DFT results

BEEF-vdW on rescaled rev-vdW-DF2 geometries run on Rh occupying a single Si vacancy 2.6 Å below the MnP-type RhSi(011) surface with Si termination, axes b < a < c (remark: the same calculation in rev-vdW-DF2 missed its lab check on pure metals) finished: reaction energy ΔE for host + Rh(s) → Rh-substituted host + Si(s) = 2.89 eV, impurity segregation energy, E(this site) − E(same site type 4.2 Å deep) = -0.27 eV
BEEF-vdW on rescaled rev-vdW-DF2 geometries run on single Ag_Si substitution in the top atomic plane of the Si-terminated (10-11) surface of hexagonal MoSi2 (remark: the same calculation in rev-vdW-DF2 missed its lab check on pure metals) finished: reaction energy ΔE for host + Ag(s) → Ag-substituted host + Si(s) = 0.91 eV, impurity segregation energy, E(this site) − E(same site type 4.5 Å deep) = -1.83 eV
r2SCAN run on Pt_Ru substitutional defect in amorphous Ru37Ta37N26, mean over sites (remark: not checked against measurements; a learned potential made the glass; only 2 sites gave a value) finished: substitution energy relative to bulk Pt and bulk Ru = -0.39 eV
r2SCAN run on Sb_W substitutional defect in amorphous Ni55W45, mean over sites (remark: not checked against measurements; a learned potential made the glass; only 1 site gave a value) finished: substitution energy relative to bulk Sb and bulk W = 0.70 eV
rev-vdW-DF2 run on Hf_Al defect in the topmost plane of the Al-terminated (100) surface of NiAl (remark: this method missed its lab check on pure metals; the clean slab may be magnetic) finished: reaction energy ΔE for host + Hf(s) → Hf-substituted host + Al(s) = 0.25 eV
RPBE on rescaled rev-vdW-DF2 geometries run on N-terminated (10-11) surface of epsilon-phase TaN containing one As-on-Ta point defect at a depth of 3.7 Å (remark: the same calculation in rev-vdW-DF2 missed its lab check on pure metals; metastable, as a structure with a displaced host atom lies lower) finished: E_form(As_Ta) with respect to AsH3(g) − 3/2 H2(g) and solid Ta = 5.18 eV
BEEF-vdW on rescaled rev-vdW-DF2 geometries run on Rh in place of one Si atom 4.2 Å below the Si-terminated TaSi2(10-12) surface (remark: the same calculation in rev-vdW-DF2 missed its lab check on pure metals) finished: reaction energy ΔE for host + Rh(s) → Rh-substituted host + Si(s) = 1.17 eV
r2SCAN+rVV10 on rescaled rev-vdW-DF2 geometries run on Rh in place of one Al atom 2.1 Å below the Al/Co-terminated CoAl(110) surface (remark: the same calculation in rev-vdW-DF2 missed its lab check on pure metals; the slab may have a lower magnetic state) finished: reaction energy ΔE for host + Rh(s) → Rh-substituted host + Al(s) = 2.32 eV, impurity segregation energy, E(this site) − E(same site type 4.1 Å deep) = -0.25 eV
RPBE on r2SCAN geometries run on La_Mo substitutional defect in amorphous MoN, mean over sites (remark: not checked against measurements; a learned potential made the glass) finished: substitution energy relative to bulk La and bulk Mo = -0.24 eV
BEEF-vdW on rescaled rev-vdW-DF2 geometries run on boron incorporated substitutionally at one lattice site 2.0 Å into ferromagnetic nickel from its (111) surface (remark: the same calculation in rev-vdW-DF2 missed its lab check on pure metals) finished: E_f(B_Ni) vs. BH3(g) − 3/2 H2(g) and FM solid Ni = -0.20 eV, impurity segregation energy, E(this site) − E(same site type 4.0 Å deep) = -0.14 eV
rev-vdW-DF2 run on As_Si defect in the topmost plane of the Si-terminated (021) surface of ZrSi2, axes c < a < b (remark: this method missed its lab check on pure metals) finished: E_form(As_Si) with respect to AsH3(g) − 3/2 H2(g) and solid Si = -1.94 eV, impurity segregation energy, E(this site) − E(same site type 5.6 Å deep) = -1.18 eV
rev-vdW-DF2 run on Ga_Ti in TiSi(210) (Si/Ti-terminated, site depth 0.8 Å), axes b < c < a (remark: this method missed its lab check on pure metals) finished: E_form(Ga_Ti) with respect to GaH3(g) − 3/2 H2(g) and solid Ti = 0.66 eV, impurity segregation energy, E(this site) − E(same site type 5.1 Å deep) = -1.39 eV
rev-vdW-DF2 run on H_Ir in Ir(100) (site depth 3.8 Å), H sits at the side of the vacancy, whose formation is included (remark: this method missed its lab check on pure metals; the real surface reconstructs, unlike this one) finished: E_sub(H_Ir), references ½ H2 gas and solid Ir = 2.13 eV
r2SCAN run on Re_W substitutional defect in amorphous Ni55W45, mean over sites (remark: not checked against measurements; a learned potential made the glass; only 1 site gave a value) finished: substitution energy relative to bulk Re and bulk W = -0.12 eV
rev-vdW-DF2 run on H in place of one Ti atom 4.2 Å below the Si-terminated C49-TiSi2(021) surface, axes a < c < b, H sits at the side of the vacancy, whose formation is included (remark: this method missed its lab check on pure metals; the real surface would probably be partly covered by its own adatoms) finished: E_sub(H_Ti), references ½ H2 gas and solid Ti = 3.80 eV, impurity segregation energy, E(this site) − E(same site type 4.5 Å deep) = 0.12 eV
r2SCAN+rVV10 on rescaled rev-vdW-DF2 geometries run on TiN(100) surface with one N atom 4.3 Å below it replaced by W, W relaxes off the site (remark: the same calculation in rev-vdW-DF2 missed its lab check on pure metals) finished: substitution energy of W for N, W from solid W, N returned to gaseous NH3 minus 3/2 H2 = 11.56 eV